HSE gives AlIrZrSr [#216] a V/N of 19 Å^3/atom.
mBEEF predicts that In7CdBa2 [#115] has an average DOS within approximately ±0.2 eV of the Fermi level of 0.337 states/eV per atom.
GGA-PBEsol gives ordered Y2Si2.5Ge0.5 [#12] (+0.5% uniaxial deformation along [001]) a V/N of 20 Å^3/atom.
GGA-PBEsol gives Cu4PtCo3 [#10] a calculated electronic band gap of 0.0 eV.